Formula  Case  Functional  Remark  Theoretical slab E_g before the momentum kick [eV]
(111)-oriented Si slab terminated with one Cl per top atom and then given 2.6 F-for-Cl substitutions per nm²  recoil ejection of F from the surface, 1.15 nm² slab at 0 K, F launched along the outward normal from 0.45 Å below the top atom, 1 bond to substrate Si  DFT (r2SCAN)  on a coarse k-mesh that may miss the band edges  1.36
initially bare monoclinic HfO2(-111), then modified (added HBr: 0.8 per nm²)  recoil ejection of Br from the surface, kick along the outward normal to the Br atom, which has 3 Br-Hf bonds to the surface and is outermost, 1.31 nm² cell at 0 K  DFT (r2SCAN)  on a coarse k-mesh that may miss the band edges  4.41